DFT results

We ran r2SCAN on an O atom (neighbours Zn at 1.95 Å (which has 5 O), Zn at 2.00 Å (4 O), In at 2.05 Å (6 O); 3.69 Å from the defect) at an O vacancy holding one H (charge -1; as H on metal; the missing O was bonded to 1 In and 2 Zn; nearest metals Zn at 1.9 Å, In at 2.2 Å, Zn at 2.4 Å, Ga at 3.0 Å and Zn at 3.5 Å) in non-crystalline InGaZnO4 (remark: such values missed their lab check; a learned potential made the glass; metals trap two of the electrons, and in HSE06 such forms are almost never as stable as charge +1) and found that its quadrupole coupling C_Q of ¹⁷O is 4.47 MHz and its field-gradient asymmetry η is 0.46.